DFT results

Hf2 S2 Se5 Sn2 Te1 in P3m1, No. 156, 4 + 4 superlattice by r²SCAN+D3(BJ) → N(E) within ~0.4 eV of E$_F$ 0.133 states/eV per atom
As2 La1 O2 Y1 Zn2 in P4mm, No. 99, 1 + 1 superlattice by HSE → calculated bandgap energy 1.6 eV
La-Y-Cd compound LaYCd$_6$ in P4/nmm, No. 129, 2 + 2 superlattice by HSE → atomic volume 24 Å^3/atom
epsilon-Ag$_3$Sn in Pmmn, No. 59 by LDA → N(E) within ~0.4 eV of E$_F$ 0.269 states/eV per atom
Heusler MnCo2Si in Fm-3m by mBEEF → N(E) within ~0.4 eV of E$_F$ 0.294 states/eV per atom, near-E$_F$ spin polarization 94.46 %, largest single-site spin moment (m$_{max}$) 3.168 μ_B [observed: ordered moment 3.6 μB (L21, for Mn)]
FeNiZn4CdAg in Pmm2, 2 + 2 superlattice by PET-OMat-S (machine-learned potential) → isotropic shear modulus μ (Hill approximation) 34.26 GPa, isotropic Young's modulus in the Voigt–Reuss–Hill (VRH) scheme 92.00 GPa, polycrystalline Poisson's ratio ν (Hill average) 0.343, longitudinal wave speed c$_L$ in a polycrystal 4.122 km s⁻¹, isotropic aggregate V$_S$ 2.016 km s⁻¹, elastic Debye temperature θ$_D$ 275.3 K
molybdenum arsenide (MoAs$_2$) in C2/m, No. 12 by r²SCAN → N(E) within ~0.4 eV of E$_F$ 0.362 states/eV per atom
titanium ruthenium antimonide (Ti$_2$Ru$_3$Sb$_2$) in R3m, No. 160 by MACE-MPA-0 (machine-learned potential) → isotropic shear modulus μ (Hill approximation) 88.03 GPa, isotropic Young's modulus in the Voigt–Reuss–Hill (VRH) scheme 232.7 GPa, second-order elastic constant C$_{11}$ 346.5 GPa, second-order elastic constant C$_{12}$ 151.1 GPa, second-order elastic constant C$_{13}$ 158.0 GPa, second-order elastic constant C$_{33}$ 327.8 GPa